DFT results

formula & symmetry & system & theory & remark & result \\
\hline
the reaction RuHF4* → RuF4* + H* on Al-terminated RuAl(100) & - & - & harmonic transition-state theory on optB88-vdW//rev-vdW-DF2 & the same calculation in rev-vdW-DF2 missed its lab check on barriers & log10 of the forward rate constant in s⁻¹ (200 °C) 6.7; log10 of the forward rate constant in s⁻¹ (300 °C) 7.8; log10 of the forward rate constant in s⁻¹ (400 °C) 8.6; log10 of the backward rate constant in s⁻¹ (300 °C, per site at unit coverages) 4.9 \\
W & Im$\bar{3}$m & V on W's site at the top of the slip by 1/2[1-11] on (110) & PBEsol on r2SCAN geometries & not checked against measurements & segregation energy (on the site nearest the fault plane, negative if bound) 0.068 eV; segregation energy (on the lowest site near the fault, negative if bound) 0.024 eV \\